Simulation summary

Q: What does r²SCAN+U+rVV10 give for TlCaVCl6 [P312]?
A: The size of the spin moment per vanadium atom with spin-orbit interaction included is 1.76 Bohr magnetons and the total m_s (with SOC) is 2.00 μB per formula unit.